Calculated properties

| formula | system | functional | separation of the hydrogen and chlorine atoms between which the reaction forms a bond [Å] | bond order (Mayer) of the H–Cl bond formed on going from reactants to products |
|---|---|---|---|---|
| product complex for the gas-phase protonolysis reaction RhClI2 + HI → RhI3 + HCl | multiplicity: singlet | ωB97X-D3(BJ) | 1.29 | 0.91 |